## reaction acac* → CH3C(CH)O* + CH3CO* on Mo(110), acac: acetylacetonate
harmonic transition-state theory on r2SCAN+rVV10//rev-vdW-DF2 results
remark: the same calculation in rev-vdW-DF2 missed its lab check on barriers
log10 of the forward rate constant in s⁻¹ (200 °C): 8.5
log10 of the forward rate constant in s⁻¹ (300 °C): 9.3
log10 of the forward rate constant in s⁻¹ (400 °C): 9.8
log10 of the backward rate constant in s⁻¹ (300 °C, per site at unit coverages): 3.5

## reaction Ru(CF3C(O)CC(CF3)O)(hfac)* → Ru(hfac)* + CF3C(O)CC(CF3)O* on Ru(0001), hfac: hexafluoroacetylacetonate
harmonic transition-state theory on RPBE//rev-vdW-DF2 results
remark: the barrier may be too low, as DFT didn't follow the whole path; DFT didn't follow the whole path
log10 of the forward rate constant in s⁻¹ (200 °C): 4.5
log10 of the forward rate constant in s⁻¹ (300 °C): 6.1
log10 of the forward rate constant in s⁻¹ (400 °C): 7.3
log10 of the backward rate constant in s⁻¹ (300 °C, per site at unit coverages): 6.7